First-principles data

Formula & Case & Functional & Remark & Result \\
\hline
a (001) superlattice of rock-salt MgO and BeO & 3 and 1 cation planes in turn, stress-free, space group P21, pseudocubic axes a ≤ b, single domain at 0 K and fixed strain & r2SCAN+rVV10 with PBEsol's Born charges and ε∞ & not checked against measurements; functionals disagree over twofold along one direction; functionals give different space groups; r2SCAN+rVV10 misses the rise in permittivity seen in real (Be,Mg)O films & directionally averaged static relative permittivity εr 10.1; out-of-plane static dielectric constant 12.0; zero-frequency relative permittivity along a 9.03; static permittivity in the b direction 9.35; zero-frequency relative permittivity for E ∥ c 12.0 \\
N-for-O substitution in amorphous In-Ga oxide with 1 In to every 2 Ga & at an O site originally bonded to Ga at 1.85 Å, In at 2.12 Å, In at 2.19 Å, Ga at 2.21 Å, Fermi level at the conduction band minimum, against ½N2 and ½O2 & HSE06 hybrid DFT & a learned potential made the glass; not checked against measurements, and a related check on crystals missed; one site in one model & formation energy of the defect in the +1 charge state 5.70 eV; formation energy of the defect in the -1 charge state 2.84 eV \\
freestanding (10-10)-oriented film of wurtzite GaN (P63mc, 6 cation layers thick) & 2×1 slab, coverage of 5 H2O per 33 Å² on each face & r2SCAN+rVV10 & not checked against measurements & CN_eff (cation layer 1 from the surface, two-face average) 4.0; CN_eff (cation layer 2 from the surface, two-face average) 4.0; CN_eff (cation layer 3 from the surface, two-face average) 4.0 \\
reaction CoO(iPr-amd)* → Co(iPr-amd)* + O* on Co(0001) & iPr-amd: N,N'-diisopropylacetamidinate & r2SCAN+rVV10//rev-vdW-DF2 & the same calculation in rev-vdW-DF2 missed its lab check; the saddle has no imaginary mode on a rigid slab; its magnetic state may differ from rev-vdW-DF2's; the barrier may be far too high, as the path may not begin at the reactant's lowest pose & activation energy from the adsorbed reactant 1.22 eV \\
AlCl3 adsorbate on a fluorinated α-Al2O3(0001) slab, 15.3 bridging F atoms/nm² & coverage 0.73 × 10¹⁴ cm⁻², molecular state & rev-vdW-DF2//r2SCAN+rVV10 & not checked against measurements; counts from the monomer, though the vapour can be largely dimers & adsorption energy (negative if bound) -0.31 eV \\
Al2O3/GaN(0001) interface with a nearby oxygen vacancy & interface 2, GaN (000-1) (N face)/amorphous Al2O3, d = 3.2 Å into the Al2O3, site bonded to 3 Al atoms & TASK & one site in one model; includes a wider rearrangement of the stack; not converged with the cell's size; a lower structure may be missing; the same calculation in HSE06 missed its lab check & U_eff = E(q+1) + E(q−1) − 2E(q) at q = +1 0.59 eV \\
reduced-density amorphous InGaZnO4 (ρ = 4.75 g cm⁻³) & In atom (bonded to 5 O and 1 H; to 5 O without the defect; 2.04 Å from the defect) at an O vacancy holding two H (charge 0; as two H on metals; the missing O was bonded to 2 In and 1 Ga; nearest metals Ga at 1.7 Å, In at 2.0 Å, In at 2.4 Å, Ga at 3.3 Å and Zn at 3.8 Å) & HSE06 on r2SCAN geometries & such values missed their lab check, which had only other elements; a learned potential made the glass; the sign means little, as η is near 1 & nuclear quadrupole interaction constant C_Q(¹¹⁵In) 150 MHz \\
clean GaAs(110) slab & C atom (bonded to 3 H and O) of intact adsorbed MeOH, surface coverage 0.74 nm⁻² & r2SCAN ΔSCF on r2SCAN+rVV10 geometries & not checked against measurements; less sure, as electrons probably drifted into a level that the hole pulls down & shift in carbon 1s binding energy from that of C bonded to 3 H and O in methanol vapor -0.53 eV; final-state (screening) part of the C 1s shift (relative to C bonded to 3 H and O in gaseous MeOH) -1.94 eV \\
wurtzite GaN with 4.17% Sr and 4.17% Zr on the cation sublattice & single-domain, fully relaxed Ga44Sr2Zr2N48 supercell, one special quasi-random structure & r2SCAN+rVV10 & not checked against measurements & piezoelectric stress constant e33 0.98 C/m²; piezoelectric stress constant e31 -0.45 C/m²; piezoelectric stress constant e15 -0.33 C/m²; effective e31 of a clamped film -0.75 C/m² \\
gaseous CoCl2(NHMe2)⁺ & quintet, cation of: dichloro(dimethylamine)cobalt & ωB97M-V//ωB97X-D3(BJ) & - & triplet–quintet electronic energy gap, E(triplet) − E(quintet) 0.29 eV \\
layered hexagonal AlN co-doped with 4.17 cat% Sr and 4.17 cat% Sn, held flat & stress-free, Al44Sr2Sn2N48 SQS supercell, one configuration & DFT (PBEsol) & not checked against measurements & relative energy (wurtzite phase = 0) 228.9 meV per formula unit \\
Σ19 (331)[1-10] symmetric tilt grain boundary in fluorite CoSi2 & - & LAK + Landauer transport & the same calculation in r2SCAN missed its lab check on pure metals' clean boundaries & resistance-area product 1.15 fΩ m²; mean electron reflection probability 47.8 %; Landauer conductance per unit area 0.4171 ×10¹⁵ S/m² \\
gas-phase oxidative addition CoCp(CO) + HI → CoHCpI(CO) & - & ωB97M-V//ωB97X-D3(BJ) & this method missed its lab check on transition metals' reaction enthalpies & reaction enthalpy ΔHr (298 K) -86.5 kJ/mol; Gibbs free energy of the products relative to the reactants at 100 °C and 1 bar -25.0 kJ/mol; Gibbs free energy of the products relative to the reactants at 200 °C and 1 bar -8.3 kJ/mol; Gibbs free energy of the products relative to the reactants at 300 °C and 1 bar 8.5 kJ/mol; Gibbs free energy of the products relative to the reactants at 400 °C and 1 bar 25.1 kJ/mol \\
tin-doped P6₃mc ZnO with 1.39% substitution on the zinc sublattice (5.9×10²⁰ dopant atoms/cm³) & regularly spaced neutral dopants, constrained to the pristine r2SCAN cell, no SO coupling & TASK on r2SCAN geometries & not checked against measurements & VBM shift upon doping, with host-core alignment -0.012 eV; valence-band-edge spectral weight after doping 98 %; Sn share of the VB edge 0.0 % \\
reaction HCOOH* + O* → HCOO* + OH* on the Ru(10-15) surface & - & rev-vdW-DF2 & the barrier may be too low, as DFT didn't follow the whole path & O–H distance in the transition state, breaking bond 1.15 Å; forming H-O bond distance at the TS 1.28 Å; imaginary frequency of the transition state (magnitude, rigid slab) 406 cm⁻¹; net adsorbate charge at the transition state from Bader analysis -1.00 e; ZPE correction to the forward barrier -0.08 eV \\
amorphous In-Ga-Zn-O (In:Ga:Zn = 1:3:6) & O atom (bonded to 1 In, 1 Ga and 1 Zn; 2.72 Å from the defect) at interstitial H (charge -1; as H on metal; nearest metals Ga at 1.6 Å, Zn at 2.0 Å, Zn at 2.1 Å, Zn at 3.2 Å and Zn at 3.3 Å) & r2SCAN meta-GGA & not checked against measurements; a learned potential made the glass; usually not the lowest form at this charge; without the cell's charged background, about 0.2 eV higher per unit of positive charge; with the core hole its sign may differ & initial-state contribution to the O 1s binding energy shift from the average over O atoms in the defect-free film -0.53 eV; change in the atom's initial-state O 1s binding energy on introducing the defect -0.62 eV \\